Calculated properties

r2SCAN run on Li₂VHO₂ [P3̄m1, trigonal] finished: crystallographic density Dx = 3.14 g/cm^3, energy relative to competing phases = 27 meV per atom, cohesive energy of the solid = 4.49 eV/atom
r2SCAN+rVV10 run on α-PbO [P4/nmm, tetragonal] finished: crystallographic density Dx = 9.34 g/cm^3, energy relative to competing phases = -197 meV per atom, cohesive energy of the solid = 4.25 eV/atom; vs experiment: density = 9.3 g/cm³ (litharge (tetragonal)), cohesive energy = 3.4214 eV per atom (red, 0 K)
r2SCAN+rVV10 run on LiIn2GeAs [R3m] finished: crystallographic density Dx = 5.36 g/cm^3, energy relative to competing phases = 17 meV per atom, cohesive energy of the solid = 3.13 eV/atom, electronic density of states at the Fermi level N(EF) = 0.01 per eV per atom
r2SCAN run on Au₈Si₃ [Ibam, orthorhombic] finished: crystallographic density Dx = 14.04 g/cm^3, energy relative to competing phases = 175 meV per atom, cohesive energy of the solid = 3.60 eV/atom, electronic density of states at the Fermi level N(EF) = 0.33 per eV per atom
r2SCAN run on Tl₃FeS₄ [C2, monoclinic] finished: crystallographic density Dx = 6.52 g/cm^3, energy relative to competing phases = 67 meV per atom, cohesive energy of the solid = 3.22 eV/atom
r2SCAN+rVV10 run on CdZn3Se4 [P21] finished: crystallographic density Dx = 5.45 g/cm^3, energy relative to competing phases = 8 meV per atom, cohesive energy of the solid = 2.94 eV/atom
r2SCAN+rVV10 run on AgCuCdSiTe₄ [I4̄, tetragonal] finished: crystallographic density Dx = 5.85 g/cm^3, energy relative to competing phases = 12 meV per atom, cohesive energy of the solid = 3.13 eV/atom
r2SCAN run on B2 CoGa finished: crystallographic density Dx = 9.17 g/cm^3, energy relative to competing phases = -10 meV per atom, cohesive energy of the solid = 3.97 eV/atom, electronic density of states at the Fermi level N(EF) = 0.31 per eV per atom
r2SCAN run on ScSi [I4₁/amd, tetragonal] finished: crystallographic density Dx = 3.36 g/cm^3, energy relative to competing phases = 31 meV per atom, cohesive energy of the solid = 5.19 eV/atom, electronic density of states at the Fermi level N(EF) = 0.64 per eV per atom; vs experiment: ScSi (Cmcm): density = 3.363 g/cm³ (X-ray)
r2SCAN+rVV10 run on Li₂IrSi₃ [P6₃/mmc, hexagonal] finished: crystallographic density Dx = 5.73 g/cm^3, energy relative to competing phases = -23 meV per atom, cohesive energy of the solid = 4.71 eV/atom, electronic density of states at the Fermi level N(EF) = 0.24 per eV per atom
PBEsol run on Hf₃V [P6₃/mmc, hexagonal] finished: crystallographic density Dx = 12.39 g/cm^3, energy relative to competing phases = 183 meV per atom, electronic density of states at the Fermi level N(EF) = 0.92 per eV per atom
r2SCAN run on Ti₇TaN₈ [Fm3̄m, cubic] finished: crystallographic density Dx = 6.76 g/cm^3, energy relative to competing phases = 30 meV per atom, cohesive energy of the solid = 6.78 eV/atom, electronic density of states at the Fermi level N(EF) = 0.39 per eV per atom
r2SCAN run on Sc₅Si₂S₃ [C2/m, monoclinic] finished: crystallographic density Dx = 3.31 g/cm^3, energy relative to competing phases = 23 meV per atom, cohesive energy of the solid = 5.44 eV/atom, electronic density of states at the Fermi level N(EF) = 0.22 per eV per atom
r2SCAN+rVV10 run on LiBaTe₂ [P4/nmm, tetragonal] finished: crystallographic density Dx = 5.28 g/cm^3, energy relative to competing phases = 41 meV per atom, cohesive energy of the solid = 3.68 eV/atom, electronic density of states at the Fermi level N(EF) = 0.12 per eV per atom
r2SCAN run on CdZnO2 [Pmc21] finished: crystallographic density Dx = 6.37 g/cm^3, energy relative to competing phases = 48 meV per atom, cohesive energy of the solid = 3.45 eV/atom
optB86b-vdW run on Mo₂SiSe₂S₄ [C2/m, monoclinic] finished: crystallographic density Dx = 4.94 g/cm^3, energy relative to competing phases = 20 meV per atom
r2SCAN+U run on B-Ta₂O₅, no spin finished: crystallographic density Dx = 8.75 g/cm^3; vs experiment: Ta2O5 (orthorhombic): density = 8.02 g/cm³ (theoretical density)
PBEsol run on LuCu₆Ta₇O₂₂ [C2, monoclinic] finished: crystallographic density Dx = 8.50 g/cm^3, energy relative to competing phases = 87 meV per atom
r2SCAN+rVV10 run on NaSn₂S₄ [Fd3̄m, cubic] finished: crystallographic density Dx = 3.83 g/cm^3, energy relative to competing phases = 108 meV per atom, cohesive energy of the solid = 3.55 eV/atom, electronic density of states at the Fermi level N(EF) = 0.50 per eV per atom
r2SCAN run on CrPt2 [Immm] finished: crystallographic density Dx = 16.71 g/cm^3, energy relative to competing phases = 61 meV per atom, cohesive energy of the solid = 5.30 eV/atom, electronic density of states at the Fermi level N(EF) = 0.87 per eV per atom
r2SCAN run on Lu3Mg2AlTi2O12 [I41/acd] finished: crystallographic density Dx = 6.43 g/cm^3, energy relative to competing phases = 31 meV per atom, cohesive energy of the solid = 6.64 eV/atom
r2SCAN run on PdPtBe₂ [P4/mmm, tetragonal] finished: crystallographic density Dx = 11.80 g/cm^3, energy relative to competing phases = 8 meV per atom, cohesive energy of the solid = 5.03 eV/atom, electronic density of states at the Fermi level N(EF) = 0.24 per eV per atom
r2SCAN+D4 run on GaBCH₃F₃ [P3̄m1, trigonal] finished: crystallographic density Dx = 1.99 g/cm^3, energy relative to competing phases = 96 meV per atom
r2SCAN run on Ti6GaSbH2 [P4/mmm] finished: crystallographic density Dx = 5.81 g/cm^3, cohesive energy of the solid = 4.30 eV/atom, electronic density of states at the Fermi level N(EF) = 0.719 per eV per atom